DFT results

| Compound | Space group | Case | Theory | Remark | Result |
|---|---|---|---|---|---|
| sodium carbonate | C2/m | +2% (010) biaxial strain, out-of-plane dimension fixed | PBEsol | - | energy relative to the unstrained cell 2.260 meV/atom; mean in-plane stress, positive in tension 1.840 GPa |
| PbSi4C7 | P-6 | -0.75% uniaxial strain along [1-100] | PBE+D3(BJ) | - | lattice constant a 5.317 Å; lattice constant c 6.549 Å; density 4.160 g/cm³; mean distance to the nearest neighbour 1.694 Å; shortest distance from C to its first shell of neighbours 1.435 Å; longest distance from C to its first shell of neighbours 1.796 Å |
| fluorite-type Al$_{2}$Cu | Fm$\bar{3}$m | -3% equibiaxial strain in (001) | SCAN | - | density of states within about 0.2 eV of the Fermi level 0.265 states/eV per atom; mean Fermi velocity 11.55 10⁵ m/s |
| InGaBAs$_{3}$ | P3m1 | - | SevenNet-l3i5 (machine-learned potential) | - | volume 22.0 Å³/atom |
| Y$_{3}$Sc$_{2}$InN$_{6}$ | P3m1 | - | PET-OMAD-S (machine-learned potential) | - | elastic constant C44 100.4 GPa; Poisson's ratio (Hill average) 0.238; longitudinal speed of sound in a polycrystal 7.342 km/s; transverse speed of sound in a polycrystal 4.305 km/s; elastic Debye temperature 605.4 K |
| HfSi$_{7}$C$_{8}$ | Pm | - | PBE | - | mean electron mass 0.44 m_e |
| Pd3Ni5Ge2Si2 | P3m1 | - | PET-OMat-S (machine-learned potential) | - | bulk modulus 128 GPa |
| AlW$_{6}$ | Fmmm | - | PBE | - | volume 16.0 Å³/atom |
| SrAgOF | P4/nmm | at 8 GPa | revPBE | - | computed smallest direct gap 0.575 eV |
| D022 niobium trialuminide | I4/mmm | - | PBE | without LO-TO splitting | top optical phonon 350 cm-1 |
| BaPbTi$_{2}$O$_{6}$ | Amm2 | - | HSE03 | - | computed smallest direct gap 3.474 eV |
| Hf2WMoN4 | P4mm | - | PET-OMat-S (machine-learned potential) | - | energy of formation -0.96 eV/atom |